{"compound": "CsRbMg₂Sb₂", "space_group": "P4mm, tetragonal", "method": "PET-OMAD-S (machine-learned potential)", "formation energy per atom [eV/atom]": -0.6}
{"compound": "ZrCu₂Ga", "space_group": "P6₃/mmc, hexagonal", "method": "r²SCAN+SOC", "formation energy per atom [eV/atom]": -0.4}